Computed values

compound & space group & system & method & remark & result \\
\hline
tetragonal La$_2$Ni & I4/mcm & - & HSE & - & density of states within about 0.2 eV of the Fermi level 0.931 states/eV per atom \\
cubic La$_3$CoSn & Pm$\bar{3}$m & ε$_{biax}$ = +1.6% in the (111) plane, all other strains zero & OFR2 & - & density of states within about 0.2 eV of the Fermi level 0.734 states/eV per atom; energy relative to the unstrained cell 5.108 meV/atom; mean in-plane stress, positive in tension 1.970 GPa \\
Ti2CSi & Imm2 & - & vdW-DF2 & doubtful: the cells may differ in a second way, such as a distortion that only some of them made, so their differences needn't come from the stated change & density of states within about 0.2 eV of the Fermi level 0.985 states/eV per atom; mean Fermi velocity 1.878 10⁵ m/s \\
hcp Ga & - & - & r²SCAN-L & - & density of states within about 0.2 eV of the Fermi level 0.386 states/eV per atom; mean Fermi velocity 15.54 10⁵ m/s \\
tetragonal KF$_2$ & I4/mmm & - & r²SCAN+SOC & - & density of states within about 0.2 eV of the Fermi level 1.550 states/eV per atom; mean Fermi velocity 0.738 10⁵ m/s \\
hexagonal PtCd$_5$ & P$\bar{6}$2m & - & GGA-PBEsol & - & density of states within about 0.2 eV of the Fermi level 0.285 states/eV per atom; Drude plasma energy (mean over directions) 7.247 eV; Drude plasma energy (in the basal plane) 7.087 eV; Drude plasma energy (along c) 7.556 eV; resistivity times mean free path, ρλ (mean over directions) 10.98 10⁻¹⁶ Ω m²; resistivity times mean free path, ρλ (in the basal plane) 11.29 10⁻¹⁶ Ω m² \\
hexagonal SrHfAu$_2$Ga$_2$ & P$\bar{6}$m2 & - & GGA-PBEsol & - & density of states within about 0.2 eV of the Fermi level 0.312 states/eV per atom; shear modulus (Hill average) 45.14 GPa; Young's modulus (Hill average) 115.1 GPa; elastic constant C11 197.8 GPa; elastic constant C12 94.60 GPa; elastic constant C13 30.14 GPa \\
L12 TiPt3 & Pm-3m & +1% uniaxial strain along [111] & r²SCAN & - & density of states within about 0.2 eV of the Fermi level 0.359 states/eV per atom; mean Fermi velocity 2.772 10⁵ m/s; energy relative to the unstrained cell 1.706 meV/atom; uniaxial stress, positive in tension 3.606 GPa \\
trigonal Ag$_2$CrO$_2$ & P$\bar{3}$m1 & - & r²SCAN+rVV10 & - & density of states within about 0.2 eV of the Fermi level 0.354 states/eV per atom; spin polarisation near the Fermi level 84.98 %; largest spin moment on one atom 2.432 μB \\
orthorhombic MgY$_2$Rh$_2$ & Immm & - & optPBE-vdW & - & density of states within about 0.2 eV of the Fermi level 0.540 states/eV per atom \\
CoCu3 & R-3m & - & GGA-PBEsol & - & density of states within about 0.2 eV of the Fermi level 0.666 states/eV per atom; mean Fermi velocity 4.251 10⁵ m/s; spin polarisation near the Fermi level -49.95 %; shear modulus (Hill average) 70.59 GPa; Young's modulus (Hill average) 187.5 GPa; elastic constant C11 308.7 GPa \\
hexagonal AuGa & P6$_3$/mmc & same cell size and shape as AuSn & GGA-PBEsol & - & density of states within about 0.2 eV of the Fermi level 0.604 states/eV per atom; mean Fermi velocity 6.874 10⁵ m/s; Drude plasma energy (mean over directions) 6.380 eV; Drude plasma energy (in the basal plane) 6.729 eV; Drude plasma energy (along c) 5.618 eV; resistivity times mean free path, ρλ (mean over directions) 10.37 10⁻¹⁶ Ω m² \\